| Formula | Symmetry | System | Functional | Remark | Defect formation enthalpy ΔH_f [eV] |
|---|---|---|---|---|---|
| Fe4Pt3Ni5 | P4/mmm | neutral Pt vacancy (next to 8 Fe and 4 Ni), 48-atom cell, from the pure elements | MACE-MPA-0 (machine-learned potential) | - | 2.4 |
| InAlO₂ | R3̄m | neutral In vacancy defect, 28-atom cell, μ_i = μ_i(pure element) | AM05 | doubtful: it includes the strain energy of another functional's geometry | 2.6 |
| CaCuPtGe₂ | I4̄m2 | neutral antisite Pt on the Ge sublattice, 25-atom cell, μ_i = μ_i(pure element) | rev-vdW-DF2 | doubtful: it includes the strain energy of another functional's geometry | 0.2 |
| Na₂MnSiSe₄ | P4̄ | neutral antisite Mn on the Na sublattice (site 3 of 3), 32-atom cell, μ_i = μ_i(pure element) | HSE06 | doubtful: it includes the strain energy of another functional's geometry | 2.2 |